Computed values

Hf3ZrCN3 [Pm-3m, No. 221] / rMS-RPBEl / density of states within about 0.2 eV of the Fermi energy: 0.271 states/eV per atom
CaPtCuSi2 [I-4m2] / r²SCAN / density of states within about 0.2 eV of the Fermi energy: 0.420 states/eV per atom
AgYZn4 [P6/mmm] / GGA-PBEsol / density of states within about 0.2 eV of the Fermi energy: 0.440 states/eV per atom / Hill-averaged shear modulus G_H: 38.83 GPa / VRH Young's modulus: 101.7 GPa / C11: 164.4 GPa / C12: 62.54 GPa / C13: 60.59 GPa
AlPbTe3 [P-31m] / r2SCAN+rVV10 / density of states within about 0.2 eV of the Fermi energy: 0.599 states/eV per atom
VCu2 [Immm] / HSE / density of states within about 0.2 eV of the Fermi energy: 0.256 states/eV per atom / average Fermi velocity: 4.613 10⁵ m/s / Hill-averaged shear modulus G_H: 48.85 GPa / VRH Young's modulus: 133.8 GPa / Hill-averaged Poisson ratio: 0.369 / longitudinal wave speed c_L in a polycrystal: 5.380 km/s
SrPd2SiP [I4mm, No. 107] / LDA (VWN) / density of states within about 0.2 eV of the Fermi energy: 0.455 states/eV per atom
MnInAl2 [I4/mmm] / LAK / density of states within about 0.2 eV of the Fermi energy: 0.433 states/eV per atom / average Fermi velocity: 7.956 10⁵ m/s / spin polarization ratio near the Fermi energy: -16.18 % / largest local spin magnetic moment μ_spin: 3.658 μ_B
Ru2Pt [I4/mmm, No. 139] / optB86b-vdW / density of states within about 0.2 eV of the Fermi energy: 0.905 states/eV per atom / average Fermi velocity: 5.322 10⁵ m/s / free-carrier plasma energy averaged over all directions: 7.591 eV / unscreened plasma energy in the basal plane: 8.330 eV / intraband plasma frequency ω_p (E ∥ c): 5.839 eV / direction-averaged ρλ: 5.420 10⁻¹⁶ Ω m²
BaCa [P4/mmm] / BLYP / density of states within about 0.2 eV of the Fermi energy: 1.486 states/eV per atom / average Fermi velocity: 2.757 10⁵ m/s / free-carrier plasma energy averaged over all directions: 2.656 eV / unscreened plasma energy in the basal plane: 2.647 eV / intraband plasma frequency ω_p (E ∥ c): 2.672 eV / direction-averaged ρλ: 20.62 10⁻¹⁶ Ω m²
RhCoP [F-43m] / HSE12s / density of states within about 0.2 eV of the Fermi energy: 0.275 states/eV per atom / average Fermi velocity: 9.543 10⁵ m/s
TiVGaAl [Pmmm] / rMS-RPBEl / density of states within about 0.2 eV of the Fermi energy: 0.636 states/eV per atom / average Fermi velocity: 4.064 10⁵ m/s
La4Zn3Ga [R-3m, No. 166] / HSEsol+SOC / density of states within about 0.2 eV of the Fermi energy: 0.839 states/eV per atom
Ti2Pt2Ni2InAl [P-4m2, No. 115], P = 3 GPa / r²SCAN / density of states within about 0.2 eV of the Fermi energy: 0.749 states/eV per atom
CaYPt2 [P4/mmm, No. 123] / SG4 / density of states within about 0.2 eV of the Fermi energy: 0.422 states/eV per atom / average Fermi velocity: 7.009 10⁵ m/s
MgZr2Rh [P4mm, No. 99] / optB88-vdW / density of states within about 0.2 eV of the Fermi energy: 0.516 states/eV per atom / average Fermi velocity: 3.960 10⁵ m/s
Ti2Co2Cu [Immm, No. 71] / GGA-PBEsol / density of states within about 0.2 eV of the Fermi energy: 1.042 states/eV per atom / Hill-averaged shear modulus G_H: 43.60 GPa / VRH Young's modulus: 121.0 GPa / Hill-averaged Poisson ratio: 0.388 / longitudinal wave speed c_L in a polycrystal: 5.777 km/s / transverse acoustic velocity v_T in polycrystalline form: 2.471 km/s
RuIrGa2 [Fm-3m] / optB88-vdW / density of states within about 0.2 eV of the Fermi energy: 0.295 states/eV per atom / average Fermi velocity: 7.854 10⁵ m/s
NiSn4 [I4/mmm], +2.4% biaxial strain in the (001) plane / HSE / density of states within about 0.2 eV of the Fermi energy: 0.434 states/eV per atom / energy difference ΔE with respect to the unstrained lattice: 13.16 meV/atom / half-trace of the in-plane stress tensor (compression negative): 3.382 GPa
V3Pd2 [I4/mmm, No. 139] / GGA-PBEsol / density of states within about 0.2 eV of the Fermi energy: 0.880 states/eV per atom / Hill-averaged shear modulus G_H: 60.64 GPa / VRH Young's modulus: 165.3 GPa / C11: 259.6 GPa / C12: 173.1 GPa / C13: 173.4 GPa
CaZrCo2 [P4/mmm, No. 123], at the lattice parameters of CaZrIr2 / HLE17 / density of states within about 0.2 eV of the Fermi energy: 0.569 states/eV per atom / spin polarization ratio near the Fermi energy: -2.23 % / largest local spin magnetic moment μ_spin: 1.342 μ_B
Ti4Ru [I4/m, No. 87] / optPBE-vdW / density of states within about 0.2 eV of the Fermi energy: 1.375 states/eV per atom
La2Fe2Al2C [C2/m, No. 12], under biaxial strain of -0.8% in the (001) plane / optB88-vdW / density of states within about 0.2 eV of the Fermi energy: 0.682 states/eV per atom
AgAuIn2 [Amm2, No. 38], at the lattice parameters of AgZnIn2 / HSEsol (remark: doubtful: the k-mesh, or the interpolation on it, may be too coarse) / density of states within about 0.2 eV of the Fermi energy: 0.282 states/eV per atom / average Fermi velocity: 12.21 10⁵ m/s
PdInAu2Sn2 [R3m] / HSE / density of states within about 0.2 eV of the Fermi energy: 0.342 states/eV per atom